Simulation summary

r2SCAN meta-GGA run on Y3Pd2Au3 in P-62m finished: formation enthalpy = -0.92 eV atom⁻¹
r2SCAN meta-GGA run on LaSF in P-6m2 finished: formation enthalpy = -3.39 eV atom⁻¹
r2SCAN meta-GGA run on SrMg3Zn in P21/m finished: formation enthalpy = -0.09 eV atom⁻¹
r2SCAN meta-GGA run on Ni4Zn5 in I4/mmm finished: formation enthalpy = -0.15 eV atom⁻¹